Calculated properties

Formula	Space group	System	Functional	Remark	Result	experiment
BiLaNd₂O₄TeTh	P4mm	-	HSE06 hybrid DFT	4f levels left out	calculated smallest direct gap 0.81 eV	-
As₂O₇Se₂	Imm2	-	HSE06+D3	-	calculated E_g 5.03 eV	-
gold cadmium silicide (Au₅CdSi)	P4/mmm	-	r2SCAN meta-GGA	-	net magnetic moment μ 0.00 μB per atom	-
rubidium iron chromium oxide (Rb₄FeCrO₈)	Pmn2₁	-	r2SCAN+U	-	modulus of rigidity 15 GPa; Young's modulus E 37 GPa	-
Ti-Re-Al compound Ti₃Re₆Al	Amm2	-	GGA-PBEsol	-	ΔE_f -0.35 eV/atom	-
Ni3ZnN	Cmcm	-	r2SCAN meta-GGA	-	ΔE_f -0.08 eV/atom	-
Ra-Th-Hg-Pb compound RaThHg₂Pb₂	P6̄m2	-	r2SCAN meta-GGA	-	net magnetic moment μ 0.00 μB per atom	-
lanthanum beryllium oxide (La₂BeO₄)	Pnma	(1 1 0) facet	r2SCAN meta-GGA	-	specific surface energy 0.82 J/m²	-
zirconium niobium boride (Zr₂NbB₆)	P6/mmm	spin-orbit: if heavy	r2SCAN meta-GGA	-	electrical resistivity due to phonon scattering at 300 K in the direction of highest conductivity (r²SCAN plus any spin-orbit coupling correction) 7.21 uOhm cm; resistivity anisotropy ρ_max/ρ_min (r2SCAN, with any spin-orbit correction) 1.10; Ziman resistivity ρ_e-ph at T = 77 K 0.58 uOhm cm; phonon-limited TCR at 300 K (r2SCAN, including any SOC correction) 0.474 % per K; electron Drude lifetime τ_D at T = 300 K from r2SCAN, with spin–orbit correction if any 15.2 fs; bare plasma frequency from the r2SCAN functional, after any correction for spin-orbit effects 6.57 eV	-
rubidium erbium magnesium bromide (RbErMgBr₆)	P312	-	HSE06, on the structure from r2SCAN+rVV10, of the electrons alone, at long wavelengths	-	HSE06-calculated refractive-index anisotropy Δn 0.109; HSE06 refractive index 1.632	-
ZnAl2SiN4	Pmn21	temperature: 300	Boltzmann equation in PET-MAD, on a structure that the potential relaxed and DFT didn't	-	relative weight of the Wigner coherence term in κ_lat at 300 K (BTE with an ML interatomic potential) 0.37 %; Γ_4ph/Γ_total of heat-carrying modes (300 K, BTE, ML potential) 2.4 %; phonon mean free path at which the normalized cumulative κ_L reaches 0.5 (BTE with an MLFF, T = 300 K) 354.7 nm; lattice thermal conductivity along the a axis at 300 K from the Boltzmann transport equation with a machine learning interatomic potential 57.31 W m⁻¹ K⁻¹; BTE-calculated LTC along the b axis at 300 K using a machine-learning force field (MLFF) 61.65 W m⁻¹ K⁻¹; lattice thermal conductivity along the c axis at 300 K (BTE, MLIP) 61.75 W m⁻¹ K⁻¹	-
MgZrN2	I41/amd	-	r2SCAN meta-GGA	-	net magnetic moment μ 0.00 μB per atom	-
B₄O₁₂Sr₂TiZr	P1̄	-	r2SCAN meta-GGA	-	bulk modulus 111 GPa	-
La₂MgNS₂	P3̄m1	-	r2SCAN+rVV10	-	intermediate-to-maximum principal plasma frequency ratio 1; solar absorptance α_s (flat surface) 70 %; visible light transmittance of a film 200 nm thick 12 %; Q_LSP (−ε′/ε″) at 555 nm 0.00; reflectance at 555 nm 12 %; reflectance difference between polarizations at 555 nm 11 points	-
Ge₂O₃₆PdSr₁₈Ti₆	Fmmm	-	r2SCAN, of the electrons alone, at long wavelengths	-	optical index n 2.134; refractive index anisotropy (Δn) 0.069	-
FeOCl-type INZr	-	start: r²SCAN	GW (G0W0 from r2SCAN)	-	calculated E_g 2.77 eV	-
AgLa₈LuO₂₆Si₆	P3	-	r2SCAN meta-GGA	-	net magnetic moment μ 0.00 μB per atom	-
zirconium tantalum carbide (ZrTa₅C₅)	C2/m	-	r2SCAN meta-GGA	-	volumetric mass density 13.03 g cm⁻³; energy above the convex hull of competing phases 41 meV/atom; cohesion energy 8.34 eV/atom; D(E_F) 0.29 per eV per atom	-
Fe₂H₁₂Li₂LuY	P4̄m2	-	r2SCAN meta-GGA	-	average volume per atom 8.4 Å³/atom	-
Cd₅Li₂SiTe₈	I4̄m2	-	r2SCAN+rVV10	-	bulk modulus 32 GPa	-
potassium bismuth titanium oxide (KBiTi₂O₆)	I4mm	-	r2SCAN meta-GGA	-	volumetric mass density 5.61 g cm⁻³; energy above the convex hull of competing phases 26 meV/atom; cohesion energy 5.61 eV/atom	K0.5Bi0.5TiO3 (alloy, tetragonal, P4mm): density = 5.77 g/cm³ (ceramic, 298 K, X-ray density, powder XRD Rietveld)
manganese titanium nitride (MnTiN₂)	I4̄2d	(1 1 1) facet	r2SCAN meta-GGA	may be polar	specific surface energy 2.08 J/m²	-
Hf-Ir-Al compound Hf₂IrAl₃	P6₃/mmc	-	GGA-PBEsol	-	bulk modulus 161 GPa	-
ZnP2N4	I-42d	-	r2SCAN meta-GGA	-	volumetric mass density 4.49 g cm⁻³; cohesion energy 4.32 eV/atom	-
thallium aluminum telluride (TlAlTe₂)	I4/mcm	-	r2SCAN+rVV10	-	bulk modulus 29 GPa	-
titanium niobium carbide (TiNbC₂)	I4₁/amd	-	r2SCAN meta-GGA	-	root mean square Fermi velocity 6.86 10⁵ m/s; plasma frequency along the a axis 6.01 eV; plasma frequency ω_p along b 6.01 eV; ħω_p,c 4.28 eV	-
pyrite-type RuS₂	Pa3̄	temperature: 600, bands: hse06, doping: 21	Boltzmann transport at a constant relaxation time (r2SCAN's bands fitted to HSE06's, with spin-orbit coupling)	-	maximum n-type power factor at 600 K (τ = 10 fs) 7.0 μW/(cm K²); (S²σ)_max for electron doping along the highest-PF axis (CRTA, τ = 10 fs, T = 600 K) 7.0 μW/(cm K²); peak σS² along the most favorable axis relative to σS² along the least favorable axis at equal n-type doping (600 K) 1.0; S (p-type, 10²¹ cm⁻³, 600 K, constant τ) 275 μV K⁻¹; hole transport effective mass at 600 K and a carrier density of 10²¹ cm⁻³ 2.44 m0; N_v*K* at 600 K for a hole density of 10²¹ cm⁻³ 7.0	-
thallium mercury zinc telluride (Tl₄HgZn₅Te₈)	C2	-	HSE06 hybrid DFT	-	calculated smallest direct gap 1.73 eV	-
GaAl3As4	P3m1	(11-20) surface	r2SCAN meta-GGA	-	E_vac − E_VBM 5.56 eV	-
Ga5Bi2	R-3m	-	r2SCAN+D4, from the Fermi surface	-	average plasma frequency 7.74 eV	-
Nb-Ni compound Nb₂Ni	Fmmm	(1 1 3) facet, spin-unpolarized	r2SCAN meta-GGA	-	WF 4.57 eV	-
zinc blende MnTe	-	-	r2SCAN+rVV10	-	phonon mean-free-path at a normalised accumulated thermal conductivity of 0.5 at 300 K (Peierls–Boltzmann equation, r²SCAN) 264.6 nm; four-phonon contribution to the total scattering rate of heat-carrying phonons at 300 K (BTE, r2SCAN) 46.9 %	-